First-principles data

titanium tantalum nitride (TiTaN2) [I41/amd], F interstitial migration, at the highest saddle for diffusion within the (001) plane, F next to 1 Ti and 1 Ta and 2 N, host N displaced off the lattice sites by DFT (r2SCAN) (remark: the real crystal is probably full of vacancies, unlike this ideal one) → vibrational energy ħω of F in the fixed host (lower of two modes across the path) 68 meV, vibrational energy ħω of F in the fixed host (higher of two modes across the path) 79 meV
first transition state in the aqueous cleavage of the Si-O bond of Si(C(CH3)3)(OH)2-OSiH3 (a cluster model of a low-k film or a silane's monolayer) by acid hydrolysis with H3O⁺, 3 further explicit waters, etchant at 1 mol/L, associative path; at this point: Si-O forms and 2 H transfers by B3LYP-D4/C-PCM → Si-O distance (bond to the leaving group) 1.815 Å, magnitude of the imaginary frequency 209 cm-1, Si-O distance (forming bond) 2.081 Å, angle between the forming bond and the bond to the leaving group 167 degrees